| Compound | Symmetry | Method | Elastic constant C44 [GPa] | Poisson's ratio (Hill average) | Longitudinal speed of sound in a polycrystal [km/s] | Transverse speed of sound in a polycrystal [km/s] | Elastic Debye temperature [K] |
|---|---|---|---|---|---|---|---|
| TaZr2TiN4 | P4/mmm | PET-OMat-S (machine-learned potential) | 94.86 | 0.292 | 7.117 | 3.856 | 572.4 |